Computed values

Calculations on a substitutional antimony impurity at the germanium site (Sb_Ge) in ordered Sn0.4Ge0.2Si0.4 (space group C2/m, #12) (1/6 substitution) with HISS (remark: doubtful) yield a density of states within about 0.4 eV of the Fermi energy of 0.247 states/eV per atom. With r²SCAN+SOC, we obtain for a neutral aluminum antisite on the zinc site (Al_Zn) (12-fold site) in AlAu2Zn2 (space group P2/c, #13) (supercell of 30 atoms) a density of states within about 0.4 eV of the Fermi energy of 0.263 states/eV per atom.